Computed values

Task: estimate the rev-vdW-DF2 result for CdHg2SeTe2 in #44 (under 3 GPa) (remark: without LO-TO splitting).
Answer: highest-frequency Γ mode without LO–TO splitting 187 cm^-1

Task: estimate the DFT (PBEsol) result for Ta5V in #123 (uniaxial [110] strain of +1.5%) (remark: without LO-TO splitting).
Answer: highest-frequency Γ mode without LO–TO splitting 209 cm^-1